Simulation summary

When an O vacancy with added 2 H near the interface of amorphous HfO2 on amorphous SiO2 (model 2) (0.3 Å into the amorphous HfO2 from interface 1) is calculated with r2SCAN meta-GGA (remark: one site in one model; a metastable level in HSE06; the same calculation in HSE06 missed its lab check), the transition level above valence band of amorphous HfO2 (+1/0) is 0.94 eV.

We ran binary-encounter-Bethe (BEB) theory on G0W0 levels//ωB97X-D3(BJ) on gaseous CoCp(chd) (name: (1,3-cyclohexadiene)(cyclopentadienyl)cobalt) (remark: not checked against measurements) and found that its electron-impact ionization rate coefficient (Maxwellian electrons, kT = 2 eV) is 1.5e-15 m³/s, its electron-impact ionization rate coefficient (Maxwellian electrons, kT = 3 eV) is 9.3e-15 m³/s, its electron-impact ionization rate coefficient (Maxwellian electrons, kT = 5 eV) is 5e-14 m³/s and its electron-impact ionization rate coefficient (Maxwellian electrons, kT = 10 eV) is 2.3e-13 m³/s.

When a surface Rh atom (bonded to 9 Rh, and to Cl and Ta of the adsorbate; 0.1 Å above the adsorbate-free surface's top heavy atom; one of 2 alike) beside the adsorbed product of the step TaCl5 → TaCl4* + Cl* on clean (111) surface of rhodium (surface coverage 1.01 nm⁻²) is calculated with r2SCAN on r2SCAN+rVV10 geometries (remark: the product may have lower forms), the Bader charge of Rh (ground state) is -0.04 e and the Bader charge of Rh (with the core hole, counting its charge) is -0.14 e.

We ran rev-vdW-DF2 with HSE06 band edges on Ge on Mg's site in MgZnO2 (Pmc21) (an ordered alloy, with the pure elements as reservoirs) (remark: not checked against measurements) and found that its formation energy with Fermi level in mid gap is 1.75 eV and its most stable charge with Fermi level in mid gap is 2 e.

We ran B3LYP-D4/C-PCM with no outer waters on the water-solvated [In(C10H13N2O8)(H2O)] complex (capped trigonal prismatic, singlet, ligand bound by 2 amine N and 4 carboxyl O, protonated at carboxyl O; ligand, in any protonation state: ethylenediaminetetraacetate) and found that its shortest bond length from In to the ligand's carboxyl O is 2.173 Å, its longest bond length from In to the ligand's carboxyl O is 2.419 Å, its shortest bond length from In to the ligand's amine N is 2.365 Å, its longest bond length from In to the ligand's amine N is 2.393 Å and its bond length from In to water is 2.267 Å.

When a single sodium adatom on a bare MgO(100) surface is calculated with HSE06+D3(BJ)//r2SCAN+rVV10 (remark: the same calculation in r2SCAN+rVV10 missed its lab check on metal adatoms), the adsorption energy from the free atom (negative if bound) is -0.510 eV.

We ran PBEsol on HSE06 geometries on an arsenic–zinc defect pair (As_N–Zn_Ga) in gallium nitride (charge 0, spin 1/2, about Cs symmetry, nucleus: Ga with 3 N at 1.92 to 1.94 Å and 1 As at 2.28 Å, 2.28 Å from the atom with the most spin, mean of 2 alike) (remark: the isotropic part lacks core polarization) and found that its isotropic ⁶⁹Ga hyperfine coupling a is -26.3 MHz and its axial ⁶⁹Ga hyperfine coupling b (A∥ = a + 2b) is 3.55 MHz.

We ran harmonic transition-state theory on optB88-vdW//rev-vdW-DF2 on H2O2* → 2 OH* on N(CH3)2-precovered Mo(110) (4.5 N(CH3)2/nm²) (slab cell with a surface area of 1.12 nm²) (remark: the same calculation in rev-vdW-DF2 missed its lab check on clean surfaces' barriers; the layer rearranges into a higher form than its reference, and a lower one may exist; only an estimate, as no saddle converged) and found that its log10 of the forward rate constant in s⁻¹ (200 °C) is 13.0, its log10 of the forward rate constant in s⁻¹ (300 °C) is 13.1, its log10 of the forward rate constant in s⁻¹ (400 °C) is 13.1 and its log10 of the backward rate constant in s⁻¹ (300 °C, per site at unit coverages) is -30.3.

When C on N's site next to S on N's site in BN (F-43m) (in its lowest form at each charge) is calculated with DD-r2SCAN (remark: not checked against measurements), the lowest principal value of the elastic dipole (positive if it expands the crystal) (charge +1, Fermi level at the valence band top) is 21.6 eV, the middle principal value of the elastic dipole (positive if it expands the crystal) (charge +1, Fermi level at the valence band top) is 30.8 eV and the highest principal value of the elastic dipole (positive if it expands the crystal) (charge +1, Fermi level at the valence band top) is 32.3 eV.

When a surface O atom (bonded to 2 Hf, and to Si of the adsorbate; 0.1 Å below the adsorbate-free surface's top heavy atom) beside reacted trisilylamine (split into H6NSi2 (on Hf) and SiH3 (on O)) on (001) facet of monoclinic-phase HfO2, fluorinated to 7.6 bridging F per nm² (surface coverage 0.95 nm⁻²) is calculated with HSE06 ΔSCF on r2SCAN+rVV10 geometries (remark: its lab check passed, but had no case like this; one of several forms of this termination; the surface is metastable, as it has a lower form; other products may be lower), the core-level O 1s binding energy (from the vacuum level of the adsorbate-free surface, calibrated to one measured line) is 537.58 eV and the core-level O 1s binding-energy shift (relative to the substrate's own line) is 1.10 eV.

When a hydrogen–hydrogen defect pair (H_i–H_i) in β-silicon nitride (total magnetization (μB): 1 for q = -1, 0 for q = -2, metastable minimum for q = -2) is calculated with DD-r2SCAN (remark: one charge is never the lowest (negative U); the pair isn't bound at some charges), the mass-weighted displacement ΔQ between the charge states (-1/-2) is 2.53 amu^½ Å and the largest displacement of an atom between the charge states (-1/-2) is 0.27 Å.

When CoCp2 adsorbed on hydroxylated wurtzite ZnO(0001), with 5.6 bridging OH per nm² (adsorbed without dissociation, 0.92/nm²) is calculated with HSE06-D3//r2SCAN+rVV10 (remark: not checked against measurements; the slab has an unscreened polarization field; at best metastable, as a reacted form is lower in r2SCAN+rVV10), the adsorption energy (negative if bound) is -0.77 eV.

We ran HSE06-D3(BJ)//r2SCAN+rVV10 with a ωB97M-V cluster correction on the reaction Ga(C2H5)3(g) → Ga(C2H5)2* + C2H5* (dissociative adsorption) at the two atoms of one dimer (bare Ge and bare Ge) on otherwise hydrogen-terminated Ge(001) 2x1 surface (in-plane supercell area 2.56 nm²) (remark: not checked against measurements) and found that its adsorption energy before reaction (negative if bound) is -1.00 eV and its reaction energy (from the separated reactants to the product) is -2.63 eV.

When ruthenium (P63/mmc) (under (0001)[2-1-10] shear, all other stress components relaxed) is calculated with r2SCAN meta-GGA, the strain normal to the plane (at 1.4% shear strain) is 0.0 %, the strain normal to the plane (at 3.5% shear strain) is 0.1 % and the strain normal to the plane (at 7% shear strain) is 0.4 %.

We ran r2SCAN meta-GGA on an O atom (bonded to 1 Ga and 3 Zn; 2.93 Å from the defect) at interstitial H (charge -1; as a hydroxyl; nearest metals Zn at 2.3 Å, Zn at 2.3 Å, Zn at 2.4 Å, Zn at 2.4 Å and Zn at 2.5 Å) in amorphous GaZnO_x (Ga/Zn = 1/5) (remark: not checked against measurements; a learned potential made the glass; it may ionize in a larger cell; metals trap two of the electrons, and in HSE06 such forms are almost never as stable as charge +1; includes a lasting rearrangement of the glass; without the cell's charged background, about 0.2 eV higher per unit of positive charge; with the core hole its sign may differ) and found that its initial-state O 1s binding-energy shift (relative to its element's mean in the defect-free film) is -0.07 eV and its initial-state O 1s binding-energy shift (relative to the same atom without the defect) is -0.29 eV.

We ran r2SCAN meta-GGA on a free-standing 1.17 nm thick (010) film of NiSi (Pnma) (7 atomic layers, with 3.5 Cl atoms/nm² adsorbed in an ordered layer on the top face, 300 K, current along [100]) (remark: not checked against measurements) and found that its ballistic conductance per width is 7.76 G₀/nm, its ballistic conductance per cross-sectional area is 0.515 ×10¹⁵ S/m², its ratio to the bulk's ballistic conductance per area is 0.795, its ratio to the bulk's conductivity (at the same constant relaxation time) is 0.533 and its ratio to the clean film's ballistic conductance (along the same crystal direction) is 0.862.